DFT results

bare W(110) slab, reaction [C5H4N]* + Mo(NtBu)2(NMe2)2 → NMe2* + [C5H4N]Mo(NtBu)2(NMe2)* (Mo(NtBu)2(NMe2)2 = bis(tert-butylimido)bis(dimethylamido)molybdenum) at a full inhibitor layer of pyridine (bound by pyridine → C5H4N* + ½ H2; 4.7 per nm²), slab cell with a surface area of 1.48 nm² / rev-vdW-DF2//r²SCAN+rVV10 (remark: not checked against measurements; from a constrained structure, not a true saddle) / apparent barrier (transition state vs. separated reactants) 5.02 eV / transition-state energy relative to the adsorbed state 5.64 eV